Calculated properties

PBE0-D3(BJ)/SMD//B3LYP-D4 run on acid hydrolysis of the Si–N bond in the silicon nitride cluster model Si(NH2)3-NHSiF3 by H3O⁺ in aqueous solution, 3 further explicit waters, etchant at 1 mol/L, associative path (remark: this method missed its lab check) finished: G_rel of the 4th TS (3 hydrogen transfers, 25 °C, zero at separated reactants) = -28.3 kJ/mol, free energy of the adduct INT4 relative to the isolated reactants at 25 °C = -103.0 kJ/mol, Gibbs energy of the fifth transition state relative to the separated reactants (Si-N breaks and H transfer, 25 °C) = 2.3 kJ/mol, Gibbs free energy of the product complex relative to the separated reactants at 25 °C = -100.4 kJ/mol
DFT-LDA run on perovskite (SrTiO3)_4 cell with 1 O missing and Na occupying 2 of the Sr positions, lowest arrangement found, stress-free, space group Cm, pseudocubic axes a ≤ b ≤ c, single domain at 0 K and fixed strain (remark: the same calculation in r2SCAN+rVV10 missed its lab check; omits the quantum motion that keeps real SrTiO3 non-polar) finished: minimum principal static relative permittivity = 22.8, intermediate principal component of the diagonalized static dielectric tensor = 23.2, largest principal static dielectric constant = 38.8
transition-state theory on PBEsol with r²SCAN+rVV10's prefactor run on isolated Ir adatom at an Ge-alloyed B-type step edge on Ir(111) (Ge in alternate edge sites) (remark: the same calculation in r2SCAN+rVV10 missed its lab check on barriers; the adatom is metastable, as it's lower once it enters or rearranges the surface; the added element's arrangement is assumed; the prefactor is assumed, and may be tenfold off) finished: interlayer mass-transport rate per path, exchange mechanism, downward, at 25 °C = 1.7e+10 s⁻¹, interlayer mass-transport rate per path, exchange mechanism, downward, at 100 °C = 4.6e+10 s⁻¹
scalar-relativistic MP2 run on Sc + Te system (two neutral atoms in free space), lowest electronic state found, relative to the separate atoms (remark: not checked against measurements) finished: interatomic potential energy U(r) at r = 0.6 Å = 1051.4 eV, interatomic potential energy U(r) at r = 0.7 Å = 619.9 eV, interatomic potential energy U(r) at r = 0.8 Å = 391.5 eV, interatomic potential energy U(r) at r = 0.9 Å = 259.3 eV, interatomic potential energy U(r) at r = 1 Å = 176.1 eV, interatomic potential energy U(r) at r = 1.1 Å = 120.0 eV
ωB97X-D3(BJ) run on transition state of the gas-phase reaction Mo(N(CH3)2)4 + SiH3NHSiH3 → Mo(N(SiH3)2)(N(CH3)2)3 + HN(CH3)2, singlet path; second reactant: a molecular model of an imide bridge; surface modeled: silicon nitride finished: bond-breaking Mo···N distance = 2.14 Å, MBO of the breaking Mo–N bond = 0.61, bond-breaking H···N distance = 1.23 Å, MBO of the breaking H–N bond = 0.51, Mo-N distance (forming bond) = 2.51 Å, Mayer bond index for the forming Mo-N bond = 0.29
HSE06 on r²SCAN geometries run on amorphous InGaZnO4 of low density (4.75 g/cm³), O atom (bonded to 1 In, 1 Ga and 1 Zn; 3.16 Å from the defect) at interstitial H (charge -1; as a hydroxyl; nearest metals Ga at 2.4 Å, In at 2.5 Å, Zn at 2.7 Å, In at 2.9 Å and In at 3.0 Å) (remark: such values missed their lab check; a learned potential made the glass; metals trap two of the electrons, and in HSE06 such forms are almost never as stable as charge +1) finished: ¹⁷O quadrupolar coupling constant C_Q = 5.06 MHz
transition-state theory on ωB97M-V//r²SCAN+rVV10 run on hydroxylated monoclinic ZrO2(-111) with 4.5 bridging OH nm⁻², tricarbonyl(trimethylenemethane)ruthenium adsorbed on a full inhibitor layer of trimethoxy(propyl)silane (bound by Si(nPr)(OMe)3 + H* → SiC5H13O2* + CH4O; 2.3 per nm²), less one molecule per cell,, 1.33 nm² cell, gas at 10 Pa (remark: not checked against measurements; with estimated vibrations) finished: log10 of the equilibrium fractional coverage by the intact molecule at 250 °C, ignoring reactions = -1.5
RPBE run on Rh, chromium–vacancy pair moving on the rhodium sublattice, path: the lowest for long-range travel (remark: the same calculation in PBEsol missed its lab check) finished: minimum eigenvalue of ΔPij = Pij(saddle) − ⟨Pij(ground state)⟩, averaged over orientations, P being the elastic dipole tensor (positive for expansion) = 0.2 eV, intermediate principal value of the saddle-point elastic dipole tensor relative to the orientation-averaged ground state (positive = expansive) = 0.3 eV, maximum eigenvalue of the elastic dipole difference P_saddle − ⟨Pgs⟩, with ⟨ ⟩ the average over orientations (positive = expansive) = 8.9 eV